Simulation summary

Calculations on CaTl<sub>3</sub>F in P4/nmm with r²SCAN+rVV10 yield a spin polarisation of the current, negative for the minority spin of 0.0 %, a root-mean-square Fermi velocity of 7.21 10⁵ m/s, a lowest plasma frequency of any direction of 0.83 eV, a resistivity times mean free path of 19.8 10⁻¹⁶ Ω m², a resistivity times mean free path, along the best axis of 13.5 10⁻¹⁶ Ω m² and a resistivity times mean free path, along the worst axis of 288.8 10⁻¹⁶ Ω m².
Calculations on HfNbB4 in Immm with r²SCAN yield a spin polarisation of the current, negative for the minority spin of 0.0 %, a lowest plasma frequency of any direction of 6.11 eV, a highest plasma frequency of any direction of 7.00 eV, a resistivity times mean free path of 9.8 10⁻¹⁶ Ω m², a resistivity times mean free path, along the best axis of 9.1 10⁻¹⁶ Ω m² and a resistivity times mean free path, along the worst axis of 10.9 10⁻¹⁶ Ω m².
Calculations on Cs<sub>3</sub>Cd<sub>4</sub>As<sub>4</sub> in Pmm2 with r²SCAN yield a spin polarisation of the current, negative for the minority spin of 0.0 %, a lowest plasma frequency of any direction of 0.42 eV, a highest plasma frequency of any direction of 2.42 eV, a resistivity times mean free path of 52.7 10⁻¹⁶ Ω m², a resistivity times mean free path, along the best axis of 35.7 10⁻¹⁶ Ω m² and a root-mean-square Fermi velocity of 4.00 10⁵ m/s.
With r²SCAN, we obtain for NaPd<sub>3</sub>O<sub>4</sub> in Pm-3n a spin polarisation of the current, negative for the minority spin of 0.0 %, a lowest plasma frequency of any direction of 2.96 eV, a highest plasma frequency of any direction of 2.96 eV, a resistivity times mean free path of 21.0 10⁻¹⁶ Ω m², a resistivity times mean free path, along the best axis of 21.0 10⁻¹⁶ Ω m² and a resistivity times mean free path, along the worst axis of 21.0 10⁻¹⁶ Ω m².
Calculations on TaRh<sub>2</sub>B<sub>2</sub> in P3<sub>1</sub> with r²SCAN yield a spin polarisation of the current, negative for the minority spin of 0.0 %, a lowest plasma frequency of any direction of 1.65 eV, a highest plasma frequency of any direction of 1.97 eV, a resistivity times mean free path of 33.2 10⁻¹⁶ Ω m², a resistivity times mean free path, along the best axis of 28.8 10⁻¹⁶ Ω m² and a resistivity times mean free path, along the worst axis of 35.9 10⁻¹⁶ Ω m².
Calculations on TiMo<sub>5</sub>P<sub>2</sub> in I222 with r²SCAN yield a spin polarisation of the current, negative for the minority spin of 0.0 %, a lowest plasma frequency of any direction of 1.96 eV, a highest plasma frequency of any direction of 2.70 eV, a resistivity times mean free path of 21.7 10⁻¹⁶ Ω m², a resistivity times mean free path, along the best axis of 17.2 10⁻¹⁶ Ω m² and a resistivity times mean free path, along the worst axis of 31.1 10⁻¹⁶ Ω m².
With r²SCAN, we obtain for YMgPb in I4/mmm a spin polarisation of the current, negative for the minority spin of 0.0 %.
Calculations on Zr<sub>3</sub>Te<sub>4</sub> in P6<sub>3</sub>/m with r²SCAN+rVV10 yield a spin polarisation of the current, negative for the minority spin of 0.0 %, a root-mean-square Fermi velocity of 3.42 10⁵ m/s, a lowest plasma frequency of any direction of 1.36 eV, a resistivity times mean free path of 64.0 10⁻¹⁶ Ω m², a resistivity times mean free path, along the best axis of 56.0 10⁻¹⁶ Ω m² and a resistivity times mean free path, along the worst axis of 89.5 10⁻¹⁶ Ω m².
With r²SCAN, we obtain for Hf2NCl2 in R-3m a spin polarisation of the current, negative for the minority spin of 0.0 %, a lowest plasma frequency of any direction of 0.61 eV, a highest plasma frequency of any direction of 5.54 eV, a resistivity times mean free path of 19.6 10⁻¹⁶ Ω m², a resistivity times mean free path, along the best axis of 13.1 10⁻¹⁶ Ω m² and a root-mean-square Fermi velocity of 8.08 10⁵ m/s.
With r²SCAN, we obtain for BaNi<sub>2</sub>H<sub>6</sub> in P6/mmm a spin polarisation of the current, negative for the minority spin of 0.0 %, a lowest plasma frequency of any direction of 2.18 eV, a highest plasma frequency of any direction of 2.77 eV, a resistivity times mean free path of 24.3 10⁻¹⁶ Ω m², a resistivity times mean free path, along the best axis of 21.6 10⁻¹⁶ Ω m² and a resistivity times mean free path, along the worst axis of 32.5 10⁻¹⁶ Ω m².
With r²SCAN, we obtain for Ca<sub>5</sub>Ge<sub>3</sub> in I4/mcm a spin polarisation of the current, negative for the minority spin of 0.0 %, a lowest plasma frequency of any direction of 0.77 eV, a highest plasma frequency of any direction of 0.79 eV, a resistivity times mean free path of 185.9 10⁻¹⁶ Ω m², a resistivity times mean free path, along the best axis of 165.9 10⁻¹⁶ Ω m² and a resistivity times mean free path, along the worst axis of 197.8 10⁻¹⁶ Ω m².
Calculations on Ta<sub>2</sub>Ni<sub>2</sub>Ru in I4/mmm with r²SCAN yield a spin polarisation of the current, negative for the minority spin of 0.0 %, a lowest plasma frequency of any direction of 1.67 eV, a highest plasma frequency of any direction of 3.46 eV, a resistivity times mean free path of 16.2 10⁻¹⁶ Ω m², a resistivity times mean free path, along the best axis of 11.8 10⁻¹⁶ Ω m² and a resistivity times mean free path, along the worst axis of 66.0 10⁻¹⁶ Ω m².
With r²SCAN+rVV10, we obtain for Li<sub>5</sub>Pd<sub>2</sub> in P4/mbm a spin polarisation of the current, negative for the minority spin of 0.0 %, a root-mean-square Fermi velocity of 8.16 10⁵ m/s, a lowest plasma frequency of any direction of 3.56 eV, a resistivity times mean free path of 14.6 10⁻¹⁶ Ω m², a resistivity times mean free path, along the best axis of 7.4 10⁻¹⁶ Ω m² and a resistivity times mean free path, along the worst axis of 28.4 10⁻¹⁶ Ω m².
With GGA-PBEsol, we obtain for NaCa<sub>3</sub>N in P3m1 a spin polarisation of the current, negative for the minority spin of 0.0 %.
With r²SCAN+rVV10, we obtain for Sc<sub>7</sub>Ru<sub>6</sub>Cl<sub>2</sub> in I4/mmm a spin polarisation of the current, negative for the minority spin of 0.0 %, a root-mean-square Fermi velocity of 5.03 10⁵ m/s, a resistivity times mean free path of 15.9 10⁻¹⁶ Ω m², a resistivity times mean free path, along the best axis of 10.6 10⁻¹⁶ Ω m², a highest plasma frequency of any direction of 5.25 eV and a difference between the highest and the lowest plasma frequency of 4.83 eV.
Calculations on Y<sub>2</sub>Ru in Pnma with r²SCAN yield a spin polarisation of the current, negative for the minority spin of 0.0 %, a lowest plasma frequency of any direction of 1.26 eV, a highest plasma frequency of any direction of 1.82 eV, a resistivity times mean free path of 55.4 10⁻¹⁶ Ω m², a resistivity times mean free path, along the best axis of 44.2 10⁻¹⁶ Ω m² and a resistivity times mean free path, along the worst axis of 86.6 10⁻¹⁶ Ω m².
With r²SCAN+rVV10, we obtain for TaSiAs in P4/nmm a spin polarisation of the current, negative for the minority spin of 0.0 %, a root-mean-square Fermi velocity of 4.46 10⁵ m/s, a lowest plasma frequency of any direction of 2.60 eV, a resistivity times mean free path of 30.9 10⁻¹⁶ Ω m², a resistivity times mean free path, along the best axis of 28.0 10⁻¹⁶ Ω m² and a resistivity times mean free path, along the worst axis of 32.7 10⁻¹⁶ Ω m².
Calculations on MgHfRh₂ in Fm3̄m, no. 225 with r²SCAN yield a spin polarisation of the current, negative for the minority spin of 0.0 %.
Calculations on Hf2TiSb in I-4 with r²SCAN yield a spin polarisation of the current, negative for the minority spin of 0.0 %, a lowest plasma frequency of any direction of 1.12 eV, a highest plasma frequency of any direction of 1.78 eV, a resistivity times mean free path of 43.2 10⁻¹⁶ Ω m², a resistivity times mean free path, along the best axis of 28.3 10⁻¹⁶ Ω m² and a resistivity times mean free path, along the worst axis of 58.7 10⁻¹⁶ Ω m².
Calculations on PdTa<sub>2</sub>Se<sub>6</sub> in C2/m with GGA-PBEsol yield a spin polarisation of the current, negative for the minority spin of 0.0 % and a ratio of the highest to the middle plasma frequency of 2.5.
Calculations on Th<sub>6</sub>Si<sub>5</sub>Te<sub>3</sub> in R-3m with r²SCAN yield a spin polarisation of the current, negative for the minority spin of 0.0 %, a highest plasma frequency of any direction of 4.77 eV, a resistivity times mean free path of 21.3 10⁻¹⁶ Ω m², a resistivity times mean free path, along the best axis of 14.4 10⁻¹⁶ Ω m² and a root-mean-square Fermi velocity of 6.16 10⁵ m/s.
Calculations on Mo<sub>2</sub>SbS<sub>2</sub> in P2<sub>1</sub>/m with r²SCAN+rVV10 yield a spin polarisation of the current, negative for the minority spin of 0.0 %, a root-mean-square Fermi velocity of 3.75 10⁵ m/s, a lowest plasma frequency of any direction of 1.30 eV, a resistivity times mean free path of 27.9 10⁻¹⁶ Ω m², a resistivity times mean free path, along the best axis of 13.6 10⁻¹⁶ Ω m² and a resistivity times mean free path, along the worst axis of 87.2 10⁻¹⁶ Ω m².
With r²SCAN, we obtain for YZnSn in P6<sub>3</sub>/mmc a spin polarisation of the current, negative for the minority spin of 0.0 %, a lowest plasma frequency of any direction of 1.71 eV, a highest plasma frequency of any direction of 2.43 eV, a resistivity times mean free path of 55.9 10⁻¹⁶ Ω m², a resistivity times mean free path, along the best axis of 47.9 10⁻¹⁶ Ω m² and a resistivity times mean free path, along the worst axis of 83.7 10⁻¹⁶ Ω m².
With r²SCAN+rVV10, we obtain for UIr3B2 in P6/mmm a spin polarisation of the current, negative for the minority spin of -13 %, a root-mean-square Fermi velocity of 4.17 10⁵ m/s, a lowest plasma frequency of any direction of 2.84 eV, a resistivity times mean free path of 15.0 10⁻¹⁶ Ω m², a resistivity times mean free path, along the best axis of 8.2 10⁻¹⁶ Ω m² and a resistivity times mean free path, along the worst axis of 25.5 10⁻¹⁶ Ω m².